| compound | symmetry | case | functional | quadrupole splitting (Au) [mm/s] | field gradient Vzz (Au) [×10²¹ V/m²] | field gradient's asymmetry (Au) |
|---|---|---|---|---|---|---|
| Zr4AuC2P | P-6m2, hexagonal | Au-197 Moessbauer spectrometry | r2SCAN meta-GGA | -2.27 | -21.4 | 0.00 |